DFT results

[GGA-PBEsol] Au2Se4SnSr (No. 23), under an applied pressure of 4 GPa: V/N = 24.3 Å3/atom
[AM05] CMoNTa (No. 166): density of electronic states g(E) within roughly 0.2 eV on either side of the Fermi level = 0.391 states/eV per atom
[r²SCAN] FePd2Rh (No. 123): V/N = 14.1 Å3/atom
[MACE-MPA-0 (machine-learned potential)] Cd2SiTe4 (No. 121): G_Hill = 9.99 GPa, Hill Young's modulus E_H = 25.63 GPa, second-order elastic constant C11 = 30.13 GPa, second-order elastic constant C12 = 10.03 GPa, second-order elastic constant C13 = 17.56 GPa, second-order elastic constant C33 = 27.32 GPa
[r2SCAN+D3(BJ)] HfTe6VZr (No. 146): net spin moment = 0.19 Bohr magnetons per atom
[HSE] AlAsInP (No. 156), -3% uniaxial strain parallel to [1-100]: theoretical E_g^dir = 1.467 eV, direction-averaged hole mass m_h (harmonic mean) = 0.242 m₀, strain energy = 7.049 meV/atom, uniaxial stress (tension positive) = -3.054 GPa
[DFT-LDA] Ag5SeTe2 (No. 15), (001) biaxial strain, ε = +1.2% (remark: doubtful: the average over energy may be far from the value at the Fermi level itself, and can even change the other way): density of electronic states g(E) within roughly 0.4 eV on either side of the Fermi level = 0.386 states/eV per atom
[DD-PBE0] Ca3GeO5 (I4/mcm): theoretical E_g^dir = 5.385 eV